crystal  symmetry  theory  remark  formation energy [eV/atom]
orthorhombic Ni3 Si2 Y1  Cmmm, #65  LAK  doubtful: it includes the strain energy of another functional's geometry  -0.6
trigonal As1 Ga6 N4 P1  P3m1, #156  DFT (PBEsol)  -  -0.3
cubic Ir1 Mg1 Mo1 Ru1  F-43m, #216  DFT (r2SCAN)  -  -0.1
orthorhombic Hf1 Si2 Ta1 W2  Fmm2, #42  revTPSS  doubtful: it includes the strain energy of another functional's geometry  -0.4
tetragonal Ba1 Na1 O6 Zr2  P4/mmm, #123  SevenNet-0 (machine-learned potential)  -  -2.8
tetragonal ordered GaP0.5As0.25Sb0.25  P-4m2, #115  DFT (PBEsol)  -  -0.3
trigonal Mo3 S2 Se6 Sn1  P3m1, #156  r2SCAN+D3(BJ)  -  -0.6
rhombohedral Ir3 Rh1 Sr2  R-3m, #166  SG4  -  -0.2
Ca2AuGa3  Cm  MACE-MPA-0 (machine-learned potential)  -  -0.6
tetragonal Ba3 O6 Ti2  I4/mmm, #139  MS-B86bl  doubtful: it includes the strain energy of another functional's geometry  -2.8
CaGa3Al  I4mm  r2SCAN-L  doubtful: it includes the strain energy of another functional's geometry  -0.4
orthorhombic Ag1 Se3 Sr1 Y1  Cmcm, #63  r2SCAN-L  -  -1.7